Calculated properties

Q: What does DFT-r2SCAN give for an O atom (bonded to 3 In; 2.83 Å from the defect) at an O vacancy (charge 0; the missing O was bonded to 2 In and 1 Ga; nearest metals Ga at 1.6 Å, In at 1.8 Å, In at 2.4 Å, Ga at 3.3 Å and Zn at 3.4 Å) in amorphous InGaZnO$_4$ cooled from the melt at 3 K/ps (remark: such values missed their lab check; a learned potential made the glass)?
A: The ¹⁷O quadrupole coupling C_Q (eQV_zz/h) is 3.88 MHz and the quadrupolar asymmetry is 0.48.